AM05 run on AgNb₂Ta₃ [P4/mmm] finished: calculated band-gap energy = 0.00 eV